Calculated properties

* monoclinic PtSe4 (P2_1/c): HSE calculated band-gap energy 0.00 eV
* Sr6ScGa(BO3)6 (R-3): HSE calculated band-gap energy 6.73 eV
* monoclinic Ga7AlNb8O32 (Cm): r2SCANh calculated band-gap energy 4.91 eV
* Sr2HoIrO6 (C2/m): r²SCAN (remark: 4f levels left out) calculated band-gap energy 0.00 eV